HSE06 ΔSCF on r2SCAN+rVV10 geometries run on dried amorphous SiO2, with strained, exposed Si and 1.4 free OH per nm², C atom (in C6H16NSi; bonded to 3 H and C; one of 4 alike) of reacted SiH3(NiPr2) (split into C6H16NSi (on O) and H (on Si)), coverage 0.69 per nm² (remark: not checked against measurements; one small patch, and a learned potential made the glass; the surface is metastable, as it has a lower form; other products may be lower) finished: ΔEB(C 1s) relative to C coordinated by 3 H and one C in SiH3(NiPr2) gas = -0.15 eV